DFT results

Crystal	System	Method	Remark	Energy of the heaped or upright form less the flat-lying form [eV]
a 3-atom Mn cluster on bare β-Si3N4(0001)	unreacted with the surface	r2SCAN+rVV10	this method missed its lab check; an atom lies within the surface; the surface is metastable, as it has a lower form	1.28